Computed values

formula; system; method; remark; result
Ta-doped Mo(100) (one substitutional Ta in the topmost layer); -; BEEF-vdW on rescaled rev-vdW-DF2 geometries; the same calculation in rev-vdW-DF2 missed its lab check on pure metals; "Ta_Mo defect formation energy with chemical potentials from solid Ta and solid Mo -0.27 eV; solute segregation energy (zero at the corresponding site 4.6 Å deep, negative where this site is more stable) 0.07 eV"
Al substituting for one Mo atom at a depth of 1.7 Å in Si-terminated hexagonal MoSi2(10-11); Al shifts off the site during geometry optimization; BEEF-vdW on rescaled rev-vdW-DF2 geometries; the same calculation in rev-vdW-DF2 missed its lab check on pure metals; "Al_Mo defect formation energy with chemical potentials from solid Al and solid Mo 1.85 eV; solute segregation energy (zero at the corresponding site 4.6 Å deep, negative where this site is more stable) -1.10 eV"
W-doped Rh(110) (one substitutional W in the topmost layer); -; BEEF-vdW on rescaled rev-vdW-DF2 geometries; the same calculation in rev-vdW-DF2 missed its lab check on pure metals; "W_Rh defect formation energy with chemical potentials from solid W and solid Rh -0.22 eV; solute segregation energy (zero at the corresponding site 5.2 Å deep, negative where this site is more stable) 0.83 eV"